At the r2SCAN+rVV10 level, N2H4 on bare low-quartz SiO2(0001) with siloxane bridges (adsorbed without dissociation, 0.70/nm²) shows a Bader charge on the adsorbate (net, positive for electron loss) of 0.07 e and a ΔE_vac on adsorption of -0.55 eV.
According to r2SCAN+rVV10, AlMe2Cl adsorbed on bare cubic TaN(100), distorted (adsorbed without dissociation, 0.65/nm²) (remark: the thin slab distorts; the surface is metastable, as it has a lower form) has a Bader charge on the adsorbate (net, positive for electron loss) of 0.09 e and a ΔΦ of 0.08 eV.
According to r2SCAN+rVV10, CF3COOH adsorbate on dimerized Si0.5Ge0.5(100), 2×1 reconstruction, every dimer atom carrying exactly one H (adsorbed without dissociation, 0.82/nm²) (remark: one random arrangement of the alloy; at best metastable, as a reacted form is lower in r2SCAN+rVV10) has a Bader charge on the adsorbate (net, positive for electron loss) of -0.07 e and a ΔE_vac on adsorption of 0.10 eV.
According to rev-vdW-DF2, the CH3C(CH)NCCH adsorbate on the Co/Si-terminated CoSi(100) facet has a Bader charge on the adsorbate (net) of -1.55 e, a ΔΦ (after minus before adsorption) at one adsorbate per 1.17 nm² of -0.49 eV and a wavenumber of the stiffest harmonic adsorbate mode of 3049 cm⁻¹.
At the r2SCAN+rVV10 level, SiMe3Cl adsorbed on hydroxylated rutile SnO2(110), with 4.7 terminal OH and 4.7 bridging OH per nm² (adsorbed without dissociation, 0.78/nm²) shows a Bader charge on the adsorbate (net, positive for electron loss) of 0.01 e and a ΔE_vac on adsorption of -0.15 eV.
At the r2SCAN+rVV10 level, W(CO)6 on clean β-Ga2O3(010) (adsorbed without dissociation, 0.73/nm²) (remark: the surface is metastable, as it has a lower form) shows a Bader charge on the adsorbate (net, positive for electron loss) of 0.15 e and a ΔE_vac on adsorption of -0.72 eV.
According to rev-vdW-DF2, EtCp adsorbed on Si-terminated CoSi2(111) has a Bader charge on the adsorbate (net) of -0.68 e, a ΔΦ (after minus before adsorption) at one adsorbate per 1.12 nm² of -0.81 eV and a wavenumber of the stiffest harmonic adsorbate mode of 3121 cm⁻¹.
At the rev-vdW-DF2 level, the Sc(C2H4)Br2 adsorbate on the Al/Sc-terminated Al3Sc(111) facet shows a Bader charge on the adsorbate (net) of -1.12 e, a ΔΦ (after minus before adsorption) at one adsorbate per 1.16 nm² of -0.04 eV and a wavenumber of the stiffest harmonic adsorbate mode of 2948 cm⁻¹.
At the r2SCAN+rVV10 level, AlEt3 adsorbed on bare W(110) (coverage 0.88 per nm², intact) (remark: at best metastable, as a reacted form is lower in r2SCAN+rVV10) shows a Bader charge on the adsorbate (net, positive for electron loss) of 0.04 e and a ΔΦ of -1.10 eV.
At the r2SCAN+rVV10 level, NiCp2 adsorbed on bare Si(100), with buckled dimers (p(2×2)) (adsorbed without dissociation, 0.85/nm²) (remark: partly dissociated, with a bond stretched by over 18%) shows a Bader charge on the adsorbate (net, positive for electron loss) of -0.69 e, a ΔE_vac on adsorption of -0.85 eV and a magnitude of the net Hirshfeld spin moment on the adsorbate of 0.02 Bohr magnetons.
According to rev-vdW-DF2, CH3CCHC(CH2)O on Si-terminated NiSi2(111) has a Bader charge on the adsorbate (net) of -2.20 e, a ΔΦ (after minus before adsorption) at one adsorbate per 1.15 nm² of -0.27 eV and a wavenumber of the stiffest harmonic adsorbate mode of 3003 cm⁻¹.
According to rev-vdW-DF2, CCHNC adsorbed on Ni(111) has a Bader charge on the adsorbate (net) of -0.80 e, a ΔΦ (after minus before adsorption) at one adsorbate per 0.85 nm² of -0.09 eV and a wavenumber of the stiffest harmonic adsorbate mode of 3084 cm⁻¹.
At the r2SCAN+rVV10 level, octafluorocyclobutane adsorbed on bare Ir(111) (adsorbed without dissociation, 0.98/nm²) shows a Bader charge on the adsorbate (net, positive for electron loss) of -0.07 e and a ΔΦ of -0.20 eV.
According to rev-vdW-DF2, the CH3NCH adsorbate on the N/Ti-terminated TiN(100) facet has a Bader charge on the adsorbate (net) of -0.61 e, a ΔΦ (after minus before adsorption) at one adsorbate per 1.07 nm² of -0.01 eV and a wavenumber of the stiffest harmonic adsorbate mode of 2974 cm⁻¹.
At the rev-vdW-DF2 level, the CH3N(CH2)CH3 adsorbate on Mo(110) shows a Bader charge on the adsorbate (net) of -0.45 e, a ΔΦ (after minus before adsorption) at one adsorbate per 1.12 nm² of -0.92 eV and a wavenumber of the stiffest harmonic adsorbate mode of 3029 cm⁻¹.
At the r2SCAN+rVV10 level, adsorption structure of CF2 on bare, non-hydroxylated α-MoO3(010) (adsorbed without dissociation, 0.77/nm²) (remark: electrons probably enter the slab's conduction band, so it's sensitive to the cell and method) shows a Bader charge on the adsorbate (net, positive for electron loss) of 1.07 e and a ΔE_vac on adsorption of 0.05 eV.
According to rev-vdW-DF2, the OC(O)CFO adsorbate on Cu(111) has a Bader charge on the adsorbate (net) of -0.68 e, a ΔΦ (after minus before adsorption) at one adsorbate per 0.9 nm² of 0.83 eV and a wavenumber of the stiffest harmonic adsorbate mode of 1841 cm⁻¹.
At the rev-vdW-DF2 level, CHOH adsorbed on Rh(211) precovered with 1.7 hfac per nm² (1.78 nm² cell, hfac: hexafluoroacetylacetonate) (remark: the search may have missed a lower arrangement of the layer) shows a Bader charge on the adsorbate (net) of -0.01 e, a Δφ on adsorption of 0.01 eV and a wavenumber of the stiffest harmonic adsorbate mode of 3552 cm⁻¹.
According to r2SCAN+rVV10, tBuCOOH adsorbed on bare β-Mo2N(001) (adsorbed without dissociation, 0.69/nm²) (remark: the surface is metastable, as it has a lower form) has a Bader charge on the adsorbate (net, positive for electron loss) of -1.03 e and a ΔΦ of -0.11 eV.
At the r2SCAN+rVV10 level, Ta(NMe2)5 adsorbed on fluorinated monoclinic HfO2(-111), with 18.3 F per nm² (adsorbed without dissociation, 0.76/nm²) (remark: the surface is metastable, as it has a lower form; a bond of the surface opens) shows a Bader charge on the adsorbate (net, positive for electron loss) of 0.36 e and a ΔE_vac on adsorption of -3.62 eV.
At the r2SCAN+rVV10 level, clean Cu2O(111) with adsorbed CO (adsorbed without dissociation, 0.81/nm²) (remark: distant slab atoms move, so it may depend on the cell's size; the surface is metastable, as it has a lower form) shows a Bader charge on the adsorbate (net, positive for electron loss) of -0.09 e and a ΔE_vac on adsorption of -0.16 eV.
At the r2SCAN+rVV10 level, Al(iBu)3 adsorbed on hydroxylated α-Al2O3(0001), with 15.3 bridging OH per nm² (coverage 0.73 per nm², intact) shows a Bader charge on the adsorbate (net, positive for electron loss) of 0.05 e and a ΔE_vac on adsorption of 0.78 eV.
At the r2SCAN+rVV10 level, MeOH adsorbed on AlN(0001), with NH2 on three in four of the top Al atoms and NH3 on the rest (adsorbed without dissociation, 1.00/nm²) (remark: the slab has an unscreened polarization field) shows a Bader charge on the adsorbate (net, positive for electron loss) of -0.05 e and a ΔE_vac on adsorption of 0.29 eV.
At the rev-vdW-DF2 level, MoH adsorbed on the Si-terminated (10-11) surface of hexagonal MoSi2 shows a Bader charge on the adsorbate (net) of 0.01 e, a ΔΦ (after minus before adsorption) at one adsorbate per 1.07 nm² of 0.10 eV and a wavenumber of the stiffest harmonic adsorbate mode of 1735 cm⁻¹.
At the rev-vdW-DF2 level, cyclo[C(CHCH)CCCHCH] adsorbed on Ru(10-15) shows a Bader charge on the adsorbate (net) of -1.22 e, a ΔΦ (after minus before adsorption) at one adsorbate per 1.35 nm² of -0.29 eV and a wavenumber of the stiffest harmonic adsorbate mode of 3066 cm⁻¹.
At the rev-vdW-DF2 level, AlHI adsorbed on Al-terminated Al3Ta(110) shows a Bader charge on the adsorbate (net) of -0.43 e, a ΔΦ (after minus before adsorption) at one adsorbate per 1.4 nm² of 0.29 eV and a wavenumber of the stiffest harmonic adsorbate mode of 1280 cm⁻¹.
At the rev-vdW-DF2 level, Cp adsorbed on Al-terminated γ-TiAl(110) shows a Bader charge on the adsorbate (net) of -0.75 e, a ΔΦ (after minus before adsorption) at one adsorbate per 1.37 nm² of -0.05 eV and a wavenumber of the stiffest harmonic adsorbate mode of 3141 cm⁻¹.
According to r2SCAN+rVV10, hydrogen adatom on a clean gold (111) surface (surface concentration 0.86E14 cm-2) (remark: the real surface's reconstruction is left out) has a Bader charge on the adsorbate (net, positive for electron loss) of -0.07 e, a ΔΦ of -0.01 eV and a magnitude of the net Hirshfeld spin moment on the adsorbate of 0.00 Bohr magnetons.
At the rev-vdW-DF2 level, cyclo[C(CH2CH3)(SiCl)CHCHCHCH] adsorbed on Ni/Si-terminated NiSi(010) (axes b < a < c) shows a Bader charge on the adsorbate (net) of -1.14 e, a ΔΦ (after minus before adsorption) at one adsorbate per 1.16 nm² of -0.49 eV and a wavenumber of the stiffest harmonic adsorbate mode of 3087 cm⁻¹.
At the r2SCAN+rVV10 level, H2O adsorbed on hydroxylated monoclinic ZrO2(001), with 7.5 bridging OH per nm² (coverage 0.93 per nm², intact) shows a Bader charge on the adsorbate (net, positive for electron loss) of 0.02 e and a ΔE_vac on adsorption of -0.19 eV.
According to rev-vdW-DF2, the CH2C(CH)CH2 adsorbate on the Al/Ir-terminated IrAl(110) facet has a Bader charge on the adsorbate (net) of -0.96 e, a ΔΦ (after minus before adsorption) at one adsorbate per 1.02 nm² of -0.60 eV and a wavenumber of the stiffest harmonic adsorbate mode of 3088 cm⁻¹.
According to rev-vdW-DF2, BO on Al-terminated Al3Ti(110) has a Bader charge on the adsorbate (net) of -1.48 e, a ΔΦ (after minus before adsorption) at one adsorbate per 1.4 nm² of 0.12 eV and a wavenumber of the stiffest harmonic adsorbate mode of 1326 cm⁻¹.